{"formula": "monoclinic WMo2SSe5", "sg": "Cm", "xc": "r2SCAN+rVV10", "formation energy [eV per atom]": -0.77}
{"formula": "trigonal LiLaSTe", "sg": "P3m1", "xc": "PBEsol", "lowest optical phonon at the zone centre (negative if imaginary) [cm⁻¹]": 87.09, "mean electronic relative permittivity": 6.215, "long-wavelength refractive index (mean over directions)": 2.493, "birefringence (extraordinary less ordinary index)": -0.400}
{"formula": "monoclinic Ba2Sb2S5", "sg": "P21/c", "xc": "GW (G0W0 from r2SCAN)", "theoretical smallest direct gap [eV]": 2.491}
{"formula": "tetragonal Cu2NiSiS4", "sg": "I-42m", "xc": "PBEsol", "remark": "not the ground state", "elastic constant C13 [GPa]": 81.55, "elastic constant C33 [GPa]": 125.1, "elastic constant C44 [GPa]": 39.32, "largest spin moment on one atom [μB]": 0.493, "Poisson's ratio (Hill average)": 0.357, "longitudinal speed of sound in a polycrystal [km/s]": 5.634}
{"formula": "Ca2Li3", "sg": "P-3m1", "xc": "HISS", "theoretical band gap [eV]": 0.00}
{"formula": "monoclinic Rb2GeF2Cl4", "sg": "C2/m", "xc": "BEEF-vdW", "theoretical smallest direct gap [eV]": 2.820}
{"formula": "Sc4In2CN", "sg": "P-3m1", "xc": "PBEsol", "phonon-limited resistivity at 300 K [μΩ cm]": 24.2}
{"formula": "RbLaSe2", "sg": "P-3m1", "xc": "PBEsol", "bulk modulus [GPa]": 33}
{"formula": "tetragonal MgAg2SnS4", "sg": "I-42m", "xc": "r2SCAN+D3(BJ)", "hole mass (harmonic mean over directions) [m_e]": 0.469}
{"formula": "MnCuZn6", "sg": "P4/mmm", "case": "-2% biaxial strain in the (001) plane", "xc": "PBEsol", "density of states within about 0.2 eV of the Fermi level [states/eV per atom]": 0.440, "spin polarisation near the Fermi level [%]": -40.82, "largest spin moment on one atom [μB]": 2.924, "energy relative to the unstrained cell [meV/atom]": 2.997, "mean in-plane stress, positive in tension [GPa]": -1.797}
{"formula": "GeSi2", "sg": "I41/amd", "case": "-2% uniaxial strain along [100]", "xc": "TASK", "theoretical smallest direct gap [eV]": 0.787}
{"formula": "Cu2GaAlSe4", "sg": "I-4", "case": "on the lattice of Cu2GaAlS4", "xc": "r²SCAN", "mean distance to the nearest neighbour [Å]": 2.282, "mean distance from the Se site to its 4 nearest neighbours [Å]": 2.290}
{"formula": "monoclinic Pd3CuAg2O6", "sg": "P2/m", "xc": "r²SCAN", "density [g/cm³]": 7.431, "mean distance to the nearest neighbour [Å]": 1.996, "lattice constant a [Å]": 4.380, "lattice constant b [Å]": 5.324, "lattice constant c [Å]": 6.851, "β of the conventional cell [°]": 103.8}
{"formula": "TiPS", "sg": "Immm", "xc": "HSE06", "density of states within about 0.2 eV of the Fermi level [states/eV per atom]": 0.123}
{"formula": "Rb3K3TeS2Se3", "sg": "R3", "case": "+1.5% uniaxial strain along [1-100], other dimensions held", "xc": "PBEsol", "lowest optical phonon at the zone centre (negative if imaginary) [cm⁻¹]": 26.50}
{"formula": "rhombohedral BaAg2Al", "sg": "R-3m", "xc": "PBEsol", "remark": "without LO-TO splitting", "highest zone-center phonon [cm⁻¹]": 258}